PBE gives Al1 Ti1 [P-6m2, #187] ((11-20) plane strained biaxially by -1.6%) a lattice parameter a of 2.864 Å, a lattice parameter c of 4.571 Å, a density ρ of 3.753 g/cc, an average distance from each atom to its closest neighbor of 2.821 Å, a shortest Ti–neighbor distance in the first coordination shell of 2.821 Å and a first-shell Ti bond distance (max.) of 2.952 Å. In the lab, unstrained Al1 Ti1 (P4/mmm) shows a density of 3.91 g/cm³.
PBEsol gives Cd1 Pb1 S2 [R-3m, #166] a lattice parameter a of 3.992 Å, a lattice parameter c of 19.51 Å, a density ρ of 7.098 g/cc and an average distance from each atom to its closest neighbor of 2.773 Å.
PBE+D3(BJ) predicts that rhombohedral SbI3 (under 4 GPa pressure) has a lattice parameter a of 7.018 Å, a lattice parameter c of 19.17 Å, a density ρ of 6.124 g/cc, an average distance from each atom to its closest neighbor of 2.970 Å, a shortest I–neighbor distance in the first coordination shell of 2.970 Å and a first-shell I bond distance (max.) of 2.981 Å. When SbI3 (DO5, R-3) at ambient pressure is measured, a = 7.5, c = 20.93 Å. When SbI3 (trigonal, R-3) at ambient pressure is measured, the density is 4.921 g/cm³.
PBEsol predicts that Ge1 N8 Si5 [Pm, #6] ((001) plane strained biaxially by -2%) has a lattice parameter a of 7.525 Å, a b-axis length of 2.880 Å, a lattice parameter c of 7.753 Å, a density ρ of 3.672 g/cc, an average distance from each atom to its closest neighbor of 1.730 Å and a shortest Si–neighbor distance in the first coordination shell of 1.714 Å.
PBE+U gives Li4 Na1 O4 V1 [Pmmn, #59] a lattice parameter a of 6.580 Å, a b-axis length of 7.239 Å and a lattice parameter c of 4.793 Å.
PBEsol predicts that S3 Se1 Zn4 [Pm, #6] has a lattice parameter a of 6.288 Å, a b-axis length of 3.829 Å, a lattice parameter c of 6.634 Å, a density ρ of 4.539 g/cc, an average distance from each atom to its closest neighbor of 2.331 Å and a conventional unit cell angle β of 90.02 °.
PBEsol gives Ni3Sn2Bi2 [Cm] (+1% uniaxial strain along [100]) a lattice parameter a of 12.56 Å, a b-axis length of 4.094 Å, a lattice parameter c of 5.363 Å, a density ρ of 10.37 g/cc, an average distance from each atom to its closest neighbor of 2.623 Å and a shortest Ni–neighbor distance in the first coordination shell of 2.520 Å.
PBE gives Mo1 P4 Ta1 V2 [P-6m2, #187] ((0001) plane strained biaxially by -2%) a lattice parameter a of 3.152 Å, a lattice parameter c of 25.98 Å, a density ρ of 7.468 g/cc, an average distance from each atom to its closest neighbor of 2.413 Å, a shortest Mo–neighbor distance in the first coordination shell of 2.451 Å and a first-shell Mo bond distance (max.) of 2.453 Å.
PBE gives wurtzite CdS ((0001) plane strained biaxially by +3%) a lattice parameter a of 4.326 Å, a lattice parameter c of 6.651 Å, a density ρ of 4.452 g/cc, an average distance from each atom to its closest neighbor of 2.585 Å, a shortest Cd–neighbor distance in the first coordination shell of 2.585 Å and a first-shell Cd bond distance (max.) of 2.605 Å. When unstrained CdS (greenockite, hexagonal, P63mc) is measured, the density is 4.82 g/cm³. When unstrained CdS (wurtzite, P63mc) is measured, a = 4.16, c = 6.76 Å (300 K).
PBE predicts that Al1 In2 N7 Sc4 [R3m, #160] (uniaxial strain ε = -0.75% along [0001]) has a lattice parameter a of 3.208 Å, a lattice parameter c of 54.11 Å, a density ρ of 5.522 g/cc, an average distance from each atom to its closest neighbor of 2.233 Å, a shortest Al–neighbor distance in the first coordination shell of 2.148 Å and a first-shell Al bond distance (max.) of 2.166 Å.
PBE+U predicts that Li4Cr3AlO8 [C2] has a lattice parameter a of 10.25 Å, a b-axis length of 5.842 Å, a lattice parameter c of 5.073 Å and a conventional unit cell angle β of 109.3 °.
rev-vdW-DF2 gives Br2 Pb1 [Cmce, #64] a lattice parameter a of 4.448 Å, a b-axis length of 7.521 Å, a lattice parameter c of 12.99 Å, a density ρ of 5.609 g/cc and an average distance from each atom to its closest neighbor of 3.046 Å. Experiment gives Br2 Pb1 (Pnma) a density of 6.66 g/cm³.